DFT results

Calculations on O substituting for C in YCoC in P42/mmc (1 in 8) with PBEsol+DMFT yield a largest lasting magnetic moment of any d shell in the paramagnetic regime of 0.928 Bohr magnetons and a largest instantaneous d-electron local moment of 1.605 Bohr magnetons.

Calculations on Zr incorporated on the Nb sublattice in Nb2MoCo intermetallic in Fm-3m, no. 225 (substitution level 1/16) with PBEsol+DMFT yield a largest lasting magnetic moment of any d shell in the paramagnetic regime of 0.641 Bohr magnetons and a largest instantaneous d-electron local moment of 1.732 Bohr magnetons.

Calculations on Na incorporated on the Fe sublattice in Fe3Ge (iron germanide) in Pm-3m, no. 221 (substitution level 1/24) with PBEsol+DMFT yield a largest lasting magnetic moment of any d shell in the paramagnetic regime of 1.937 Bohr magnetons and a largest instantaneous d-electron local moment of 2.400 Bohr magnetons.

With PBEsol+DMFT, we obtain for Zn incorporated on the Fe sublattice in hexagonal Fe3Sn (substitution level 1/18) a largest lasting magnetic moment of any d shell in the paramagnetic regime of 1.930 Bohr magnetons and a largest instantaneous d-electron local moment of 2.405 Bohr magnetons.

With PBEsol+DMFT, we obtain for Br incorporated on the O sublattice in spinel nickel germanate (substitution level 1/16) a largest lasting magnetic moment of any d shell in the paramagnetic regime of 1.876 Bohr magnetons and a largest instantaneous d-electron local moment of 1.910 Bohr magnetons.

With PBEsol+DMFT, we obtain for the (100) surface of Ti3Au4 in I4/mmm (5.0 Å film) a largest lasting magnetic moment of any d shell in the paramagnetic regime of 0.838 Bohr magnetons, a largest instantaneous d-electron local moment of 1.809 Bohr magnetons and a mass enhancement factor of 1.486.

With PBEsol+DMFT, we obtain for PtNi5Ga2 intermetallic in I4/mmm, no. 139 a largest lasting magnetic moment of any d shell in the paramagnetic regime of 0.209 Bohr magnetons and a largest instantaneous d-electron local moment of 1.019 Bohr magnetons.

Calculations on FeCu2Al2In2 intermetallic in F222, no. 22 with PBEsol+DMFT yield a largest lasting magnetic moment of any d shell in the paramagnetic regime of 1.267 Bohr magnetons, a largest instantaneous d-electron local moment of 1.966 Bohr magnetons and a mass enhancement factor of 2.629.

Calculations on corundum-type V2O3 in R-3c with PBEsol+DMFT yield a largest lasting magnetic moment of any d shell in the paramagnetic regime of 1.627 Bohr magnetons and a largest instantaneous d-electron local moment of 2.060 Bohr magnetons.

Calculations on TiTa intermetallic in P4/nmm, no. 129 with PBEsol+DMFT yield a largest lasting magnetic moment of any d shell in the paramagnetic regime of 0.303 Bohr magnetons, a largest instantaneous d-electron local moment of 1.662 Bohr magnetons and a mass enhancement factor of 1.173.

Calculations on MgHfNi2 intermetallic in P4/mmm, no. 123 with PBEsol+DMFT yield a largest lasting magnetic moment of any d shell in the paramagnetic regime of 0.069 Bohr magnetons, a largest instantaneous d-electron local moment of 0.986 Bohr magnetons and a mass enhancement factor of 1.180.

With PBEsol+DMFT, we obtain for a (001) slab of Pd4Te (palladium telluride) in P-421c, no. 114 (t_film = 11.5 Å) a largest lasting magnetic moment of any d shell in the paramagnetic regime of 0.049 Bohr magnetons, a largest instantaneous d-electron local moment of 0.666 Bohr magnetons and a mass enhancement factor of 1.077.